formula	symmetry	theory	E$_f$ [eV atom⁻¹]	lab value
trigonal BF$_7$S	P-3	HSE06+D3	-2.28	BF7S (phase not stated): formation enthalpy -2025 kJ/mol, or -2.332 eV/atom (298 K)
tetragonal As$_8$Cd$_3$HgMg$_4$Zn$_4$	I4$_1$	r2SCAN	-0.36	-
cubic InO$_3$Pa	Pm-3m	r2SCANh	-2.87	-
monoclinic Fe$_3$Gd$_2$Ni$_7$	C2/m	r2SCAN	-0.23	-